Formula & Symmetry & System & Theory & Remark & Result \\
\hline
PdCo$_7$Si$_2$Ge$_2$ & Pm, No. 6 & - & r2SCAN & - & density of states within about 0.4 eV of the Fermi energy 0.619 states/eV per atom; spin polarization near E$_F$ -41.04 %; maximum spin magnetic moment on a single atom 1.280 μB \\
Zr2Ti3Ge4 & P21/c & (010) surface, 6.9 Å film & LDA & - & density of states within about 0.2 eV of the Fermi energy 0.978 states/eV per atom \\
2H-niobium disulfide & P6$_3$/mmc, No. 194 & Rh atom occupying a Nb lattice site (Rh$_{Nb}$), 1 in 8 & HSE06+D3(BJ) & doubtful: it includes the strain energy of another functional's geometry & energy of substitution 1.31 eV \\
NiSn & P6/mmm, No. 191 & (10$\bar{1}$1) surface plane, 8.3 Å film & HISS & - & density of states within about 0.2 eV of the Fermi energy 0.459 states/eV per atom \\
HfPdZn$_2$ & F$\bar{4}$3m, No. 216 & (110) surface plane, 4.4 Å film & MS-PBEl & doubtful: it includes the strain energy of another functional's geometry & surface energy 1.42 J/m² \\
FeRu2B3 & R32 & - & HSE06 & - & B$_0$ 333 GPa \\
MgHg$_2$ZnS$_4$ & R3m, No. 160 & Au atom occupying a Zn lattice site (Au$_{Zn}$), 1 in 4 & LDA & doubtful: the moment doesn't fit the electron count, so bands are partly filled on this k-mesh & net magnetic moment of the simulation cell (spin only) 0.555 μB; maximum spin magnetic moment on a single atom 0.141 μB \\
MgPt$_2$Si$_2$ & C2/m, No. 12 & (010) surface plane, 6.8 Å film & r2SCAN & - & surface energy 2.03 J/m² \\